Simulation summary

Crystal & System & Functional & Remark & Result \\
\hline
WSe$_{2}$ (3 ML, layer sequence AbA BcB AbA) & notation starts at the bottom, capitals mark anions, subject to a perpendicular field D/ε0, positive when directed upward, structure kept fixed & HSE06 on r2SCAN+rVV10 geometries & not checked against measurements & computed bandgap at an external field of -2 V/nm 1.545 eV; computed bandgap at an external field of 0 V/nm 1.774 eV; computed bandgap at an external field of 2 V/nm 1.546 eV \\
a CuInP2S6-type monolayer of CuInP2Se6 in its polar form & the polar form is taken with its dipole pointing up, in an applied vertical field D/ε0, positive upward, atoms held fixed & DFT (LDA) & not checked against measurements & computed bandgap at an external field of -2 V/nm 0.983 eV; computed bandgap at an external field of -1 V/nm 0.979 eV; computed bandgap at an external field of -0.4 V/nm 0.976 eV; computed bandgap at an external field of 0 V/nm 0.973 eV; computed bandgap at an external field of 0.4 V/nm 0.971 eV; computed bandgap at an external field of 1 V/nm 0.966 eV \\
a parallel bilayer of WS2 on MoS2 in AbA BcB stacking & sites lettered from the bottom, anions in capitals, strained to a common lattice, in an applied vertical field D/ε0, positive upward, atoms held fixed & DFT (LDA) & not checked against measurements & computed bandgap at an external field of -2 V/nm 1.247 eV; computed bandgap at an external field of -1 V/nm 1.227 eV; computed bandgap at an external field of -0.4 V/nm 1.210 eV; computed bandgap at an external field of 0 V/nm 1.198 eV; computed bandgap at an external field of 0.4 V/nm 1.179 eV; computed bandgap at an external field of 1 V/nm 1.148 eV \\
3-layer stack of BN in Ab Ca Ab stacking & notation starts at the bottom, capitals mark anions, subject to a perpendicular field D/ε0, positive when directed upward, structure kept fixed & DFT (LDA) & not checked against measurements & computed bandgap at an external field of -2 V/nm 4.086 eV; computed bandgap at an external field of -1 V/nm 4.231 eV; computed bandgap at an external field of -0.4 V/nm 4.270 eV; computed bandgap at an external field of 0 V/nm 4.277 eV; computed bandgap at an external field of 0.4 V/nm 4.270 eV; computed bandgap at an external field of 1 V/nm 4.231 eV \\